compound  symmetry  system  method  remark  result
CoAgCuAl  Pmmm  -  MACE-MPA-0 (machine-learned potential)  without LO-TO splitting  highest-frequency Γ mode without LO–TO splitting 285 cm⁻¹
ordered Ga0.25Al0.75P  P-43m  -  GLLB-SC  -  electron band mass 0.32 m₀
TiRh4In3  I4/mmm  -  PBEsol  -  mean density of states in a window of roughly ±0.2 eV centred on E_F 0.440 states/eV per atom
PbSnZn2Te4  P3m1  -  HSE06  -  computed band gap 0.8 eV
Pb4CdTe5  C2/m  -  HSE06  -  computed direct band gap 1.410 eV
YPt5As  P4/mmm  -  LDA  -  mean density of states in a window of roughly ±0.2 eV centred on E_F 0.281 states/eV per atom
Zr2VS2Se4  P3m1  -  r2SCAN  -  magnetic moment 0.1 μ_B/atom
In4Bi  P-3m1  +3.6% shear strain between [0001] and [11-20]  MACE-MPA-0 (machine-learned potential)  -  total energy per atom referenced to zero strain 0.370 meV/atom; τ 0.106 GPa